Computed values

Compound	Space group	Functional	Result
Ti4PdSb	I422, tetragonal	r2SCAN	maximum on-site magnetic moment 0.68 μB; μ0M 0.00 T; magnitude of the spin polarisation of the Fermi-level density of states 0.0 %; min(E_non-FM) − EFM -30.2 meV per magnetic atom
KTa(BO3)2	R-3	r2SCAN	crystal density 4.48 g cm⁻³; decomposition energy (negative if stable) 13 meV/atom; energy of cohesion 6.59 eV per atom